Simulation summary

Cu<sub>3</sub>Pt<sub>5</sub> (space group P1) / r²SCAN / mean atoms-in-molecules (AIM) charge on Pt -0.24 e / mean atoms-in-molecules (AIM) charge on Cu 0.39 e
MnCrB (space group C2/c) / r²SCAN / mean atoms-in-molecules (AIM) charge on Cr 0.62 e / mean atoms-in-molecules (AIM) charge on Mn 0.34 e / mean atoms-in-molecules (AIM) charge on B -0.96 e
Zn<sub>2</sub>Cu<sub>2</sub>Pd<sub>5</sub> (space group Cm) / r²SCAN / mean atoms-in-molecules (AIM) charge on Pd -0.27 e / mean atoms-in-molecules (AIM) charge on Cu 0.20 e / mean atoms-in-molecules (AIM) charge on Zn 0.48 e
HfZrTiNi2Pd2As4 (space group Pm) / r²SCAN / mean atoms-in-molecules (AIM) charge on Hf 1.73 e / mean atoms-in-molecules (AIM) charge on Zr 1.69 e / mean atoms-in-molecules (AIM) charge on Ti 1.41 e / mean atoms-in-molecules (AIM) charge on Ni -0.13 e / mean atoms-in-molecules (AIM) charge on Pd -0.48 e / mean atoms-in-molecules (AIM) charge on As -0.90 e
SnLaCa (space group I4/mmm) / r²SCAN / mean atoms-in-molecules (AIM) charge on Ca 1.16 e / mean atoms-in-molecules (AIM) charge on La 1.34 e / mean atoms-in-molecules (AIM) charge on Sn -2.21 e
CeK<sub>2</sub>RbCl<sub>6</sub> (space group P2<sub>1</sub>/c) / r²SCAN+U / mean atoms-in-molecules (AIM) charge on Rb 0.87 e / mean atoms-in-molecules (AIM) charge on K 0.88 e / mean atoms-in-molecules (AIM) charge on Ce 2.10 e / mean atoms-in-molecules (AIM) charge on Cl -0.79 e
Rb4ThO4 (space group C2/m) / r²SCAN / mean atoms-in-molecules (AIM) charge on Rb 0.78 e / mean atoms-in-molecules (AIM) charge on Th 2.62 e / mean atoms-in-molecules (AIM) charge on O -1.44 e
VMnGa2 (space group P4/mmm) / r²SCAN / mean atoms-in-molecules (AIM) charge on V 0.63 e / mean atoms-in-molecules (AIM) charge on Mn 0.31 e / mean atoms-in-molecules (AIM) charge on Ga -0.47 e